Task: estimate the DFT (PBEsol) result for ilmenite-type MnSnO3 (-3% isotropic strain within the (0001) plane).
Answer: εzz (z normal to the (0001) plane) 3.411 %

Q: What does GFN1-xTB (tight binding) give for tetragonal Ge5Si (I-4m2)?
A: The mean atomic volume is 23.9 Å^3/atom.